- V_N + O near the Al$_{2}$O$_{3}$/GaN(0001) interface, 0.9 Å into the GaN from interface 2, the N face, (000-1), of GaN against Al2O3: r2SCAN (remark: one site in one model; a lower state of another sort isn't counted; not checked against measurements) binding energy (BE) relative to gas-phase atomic O (E$_{F}$ − E$_{VBM}$ = 0 in GaN, positive means bound) 7.48 eV
- C dangling bond (backed by three C, a C on a Si site of the top layer) with added O near the interface of SiO2 on the polar faces of 4H-SiC (model 4), 1.1 Å into the 4H-SiC from interface 1, the Si face, (0001), of 4H-SiC against SiO2: HSE06 (remark: one site in one model; the site was built around H, so may be tight; a lower structure may be missing; the passivant also bonds to other atoms; the defect moves or rebonds away from this site; not checked against measurements) detachment energy of oxygen as a free atom, with the charge state staying at +1 3.99 eV, E$_{b}$(O) (free-atom reference, E$_{F}$ = E$_{V}$ of 4H-SiC, positive if bound) 3.99 eV